DFT results

Q: What does WC give for hexagonal Ge1 Mn1 Pd1 in P-62m (ferromagnetically ordered) (remark: doubtful: it includes the strain energy of another functional's geometry)?
A: The formation energy is -0.28 eV per atom.

Task: estimate the PBEsol result for tetragonal N5 Sc4 Y1 in I4/m.
Answer: shear modulus (Hill average) 152.2 GPa, Young's modulus (Hill average) 364.3 GPa, elastic constant C11 405.5 GPa, elastic constant C12 99.74 GPa, elastic constant C13 99.22 GPa and elastic constant C33 396.0 GPa

Task: estimate the PET-OMAD-S (machine-learned potential) result for monoclinic C2 N2 Ta3 W1 in Cm.
Answer: volume 10.7 Å³ per atom

Q: What does r2SCAN give for orthorhombic Au1 Co1 Mn1 Ni5 in Pmmm?
A: The theoretical band gap is 0.00 eV.